Computed values

* BaFeO3 (Pm-3m), +1.5% shear strain between [001] and [110]: PBE density of states within about 0.2 eV of the Fermi level 0.229 states/eV per atom, spin polarisation near the Fermi level -15.03 %, largest spin moment on one atom 2.811 μB, energy relative to the unstrained cell 0.959 meV/atom, shear stress 1.656 GPa
* orthorhombic Pd3Au2CuSn2 (Pmm2): PBEsol density of states within about 0.2 eV of the Fermi level 0.377 states/eV per atom
* tetragonal Ba2MnVSb4 (I-4m2): PBEsol (remark: not the ground state) density of states within about 0.2 eV of the Fermi level 0.745 states/eV per atom, spin polarisation near the Fermi level -15.67 %, largest spin moment on one atom 3.165 μB
* tetragonal SbAlP2 (P-4m2): MS2 density of states within about 0.2 eV of the Fermi level 0.384 states/eV per atom, mean Fermi velocity 5.350 10⁵ m/s